Computed values

Calculations on Co2AsO6 (Pnn2) with r2SCAN+U yield a formation energy with respect to competing phases of 78 meV atom⁻¹.